HSE06 predicts that Y substituting for U in UIr2 [Fd-3m] (1 in 8) (remark: doubtful: it includes the strain energy of another functional's geometry) has a substitution energy E_sub of -0.41 eV.
HSE06 gives lithium on the silver site (10-fold site) in Ag3 Te2 [P2, No. 3] (1/18 substitution) a substitution energy E_sub of -1.26 eV.
r²SCAN predicts that nitrogen on the carbon site in C1 Sc4 Sn2 [I4/mmm, No. 139] (1/5 substitution) has a substitution energy E_sub of -1.97 eV.
N12 gives tantalum on the yttrium site in Hf1 Sc4 Y1 [Amm2, No. 38] (1/6 substitution) (remark: doubtful: it includes the strain energy of another functional's geometry) a substitution energy E_sub of 0.62 eV.
r²SCAN gives F substituting for O (1-fold site) in SrFeCr2O8 [P-3] (1 in 24) a substitution energy E_sub of -0.94 eV.
HSE06 predicts that aluminum on the zinc site (site 5 of 6) in Cd2 S5 Te3 Zn6 [P3m1, No. 156] (1/18 substitution) (remark: doubtful: it includes the strain energy of another functional's geometry) has a substitution energy E_sub of 1.10 eV.
GGA-PBEsol gives calcium on the lanthanum site (next to 12 La) in La7 Zr1 [Fm-3m, No. 225] (1/28 substitution) (remark: doubtful) a substitution energy E_sub of 0.33 eV.
MACE-MPA-0 (machine-learned potential) predicts that phosphorus on the nitrogen site (next to 4 Al and 2 In) in Al3 In1 N6 Sc2 [Pmm2, No. 25] (1/24 substitution) has a substitution energy E_sub of 2.51 eV.
r²SCAN predicts that In substituting for Zn in Sr2ZnTe2F2 [P-4m2] (1 in 4) has a substitution energy E_sub of 1.20 eV.
PET-OMat-S (machine-learned potential) gives V substituting for Ti (site 2 of 2) in Ti2Ir3Rh3 [P-6m2] (1 in 6) a substitution energy E_sub of 0.80 eV.
GGA-PBEsol gives tin on the phosphorus site (site 3 of 3) in Al1 In5 P6 [C2, No. 5] (1/18 substitution) (remark: doubtful: it relaxed to a cell whose proportions differ from the given one's by over 8%) a substitution energy E_sub of 1.90 eV.
SevenNet-0 (machine-learned potential) predicts that tin on the antimony site (next to 4 Ga) in Al1 Ga2 Sb3 [P31m, No. 157] (1/18 substitution) has a substitution energy E_sub of 0.39 eV.
BLYP predicts that bismuth on the cadmium site (next to 1 S, 1 Se and 2 Te) in Cd4 S1 Se2 Te1 [Pma2, No. 28] (1/16 substitution) (remark: doubtful: it includes the strain energy of another functional's geometry) has a substitution energy E_sub of 1.98 eV.
r²SCAN predicts that Ga substituting for Sn in SnSi7 [I-42m] (1 in 4) has a substitution energy E_sub of 0.16 eV.
LDA gives Sn substituting for In (next to 3 As and 1 Sb) in InAl2As2Sb [Pm] (1 in 4) (remark: doubtful: it includes the strain energy of another functional's geometry) a substitution energy E_sub of 0.86 eV.
GGA-PBEsol predicts that O substituting for N (site 3 of 5) in Ga5AlN5As [Cm] (1 in 15) has a substitution energy E_sub of -1.06 eV.